Computed values

r2SCAN predicts that ordered Sr₀.₈Ba₀.₂S [I4/m] has an orientationally averaged effective hole mass (harmonic average) of 0.577 m_e.

MGGAC predicts that C₂H₈N₆NiS₂ [P2₁/c] (at 4 GPa) (remark: doubtful) has an orientationally averaged effective hole mass (harmonic average) of 4.494 m_e.

rVV10 predicts that C₁₂H₈AgN₅Te₃ [C2] (remark: doubtful: the cell isn't fully relaxed) has an orientationally averaged effective hole mass (harmonic average) of 0.717 m_e.

r2SCAN+D3(BJ)-ATM predicts that C₆H₂B₂Cl₂O₄ [P1̄] (remark: doubtful) has an orientationally averaged effective hole mass (harmonic average) of 2.101 m_e.

In experiments on PbTe (halite, Fm-3m), the hole mass is 0.14 m_e (density-of-states). PBEsol predicts that zinc-blende PbTe [F4̄3m] has an orientationally averaged effective hole mass (harmonic average) of 0.412 m_e.

LDA predicts that YCuGeS3 [P21/m] has an orientationally averaged effective hole mass (harmonic average) of 1.163 m_e.

rev-vdW-DF2 predicts that ZrMo₂O₈ [P3̄m1] (at 1.5 GPa) has an orientationally averaged effective hole mass (harmonic average) of 2.476 m_e.

LAK predicts that ordered In₀.₅Ga₀.₂₅Al₀.₂₅P [R3m] ((0001) plane strained biaxially by +0.8%) has an orientationally averaged effective hole mass (harmonic average) of 0.299 m_e.

PBEsol predicts that Mg₂V₂O₇ [P1̄] ((001) plane strained biaxially by +3%) (remark: doubtful) has an orientationally averaged effective hole mass (harmonic average) of 2.461 m_e.

vdW-DF-C09 gives α-alane (AlH₃) an orientationally averaged effective hole mass (harmonic average) of 1.087 m_e.

SCAN gives La₂YIn₃Te₆ [C2/m] an orientationally averaged effective hole mass (harmonic average) of 0.208 m_e.

LDA predicts that CsAlS₂ [C2/c] (uniaxial strain ∥ [010]: -2.25%) has an orientationally averaged effective hole mass (harmonic average) of 1.747 m_e, a strain energy of 1.227 meV atom⁻¹ and a σ (uniaxial, tension positive) of -0.546 GPa.